Formula; Space group; Case; Functional; Remark; Result
In4IrBa; Pmma; mobile holes (h⁺); HSE06 with spin–orbit coupling; -; "S (600 K, doping 1e+18 cm⁻³) 9 μV K⁻¹; S (600 K, doping 1e+19 cm⁻³) 9 μV K⁻¹; S (600 K, doping 1e+20 cm⁻³) 9 μV K⁻¹"
Pb2ZrTiO6; I4mm; electrons; HSE06 with spin–orbit coupling; -; "largest ratio of power factor to scattering time at 300 K with a thermopower of at least 100 μV/K in magnitude 2.4 ×10¹⁰ W/(m K² s); largest ratio of power factor to scattering time at 600 K with a thermopower of at least 100 μV/K in magnitude 7.6 ×10¹⁰ W/(m K² s)"
MgIr2Al; P4/mmm; 193Ir Mössbauer spectrum; r²SCAN; -; "iridium quadrupole splitting Δ 0.10 mm/s; electric field gradient (EFG) Vzz at iridium nuclei 0.67 ×10²¹ V/m²; Ir quadrupolar asymmetry parameter ηQ 0.27"
CaGeIrO5; C2/c; -; r2SCAN shifted to the HSE06 gap; -; α_direct at λ = 589 nm 53 per μm
AgMnLa2As2O2; P-4m2; -; r²SCAN; -; "u_rms of As along c at 298 K 0.101 Å; As RMS displacement ⊥ c at 298 K 0.102 Å; u_rms of O along c at 298 K 0.102 Å; O RMS displacement ⊥ c at 298 K 0.080 Å"
Ca3Ge2; P4/mbm; -; r²SCAN; -; "ħω_p 1.28 eV; Fermi velocity vF (rms) 2.02 ×10⁵ m/s; figure of merit ρ0λ 69.2 ×10⁻¹⁶ Ω m²; lowest plasma frequency ωp 0.92 eV; plasma frequency along the direction where it is highest 1.80 eV; resistivity scaling figure of merit ρλ for the best axis 42.2 ×10⁻¹⁶ Ω m²"
NbMo2Fe9; R-3m; -; r2SCAN with spin–orbit coupling; -; "mL(Mo) with spins along the c direction 0.009 μ_B; Mo orbital magnetic moment (spin quantization axis along a) 0.012 μ_B"
AuAsTe4; C2/m; -; r2SCAN+rVV10; -; "electric field gradient (EFG) Vzz at gold nuclei 2.17 ×10²¹ V/m²; Au quadrupolar asymmetry parameter ηQ 0.25; Au quadrupolar coupling constant CQ (absolute value) 28.8 MHz; highest NQR transition frequency for Au 14.5 MHz"
NbLi3O4; P2/c; niobium-on-lithium antisite defect, 2e site, x = 0, y = 0.09, z = 0.25, in the growth limit that most favours the defect; r2SCAN with HSE06 band edges; further charges may be stable; E_form (EF at midgap) -2.13 eV
D022 Pd3V; -; -; r2SCAN with spin–orbit coupling; -; "orbital magnetic moment of vanadium with spins along [1 −1 0] 0.016 μ_B; mL(V) with spins along the c direction 0.009 μ_B"
CuLuO2; R-3m; -; GW (G0W0 from r2SCAN); -; "computed minimum direct band gap 4.30 eV; quasi-particle pole strength at the valence band top 0.70; Z_CBM 0.76; computed Eg (with SOC) 4.00 eV; computed smallest same-k valence-to-conduction gap with SOC 4.27 eV"
amorphous YO (atomic ratio Y:O = 40:60); -; nickel interstitial, site-averaged, EF at VBM, μ_Ni from fcc Ni; r²SCAN; "the same calculation in HSE06 failed its lab check; a learned potential made the glass"; defect formation energy (q = +4) -2.81 eV